Computed values

formula	symmetry	case	functional	remark	ΔE<sub>sub</sub> [eV]
Br1 Cu1 I3 In1	P1	Ga dopant on an In site, 1 in 5	DFT (PBEsol)	-	-0.05
In2 Rb4 S5	P-1	Hg dopant on an In site (site 2 of 2), 1 in 8	DFT (PBEsol)	-	2.38
L12 VRh<sub>3</sub>	-	Sb dopant on a Rh site, 1 in 24	optB88-vdW	doubtful: it includes the strain energy of another functional's geometry	0.45
N2 Zr5	P-1	Hf dopant on a Zr site (site 2 of 3), 1 in 20	DFT (PBEsol)	-	0.01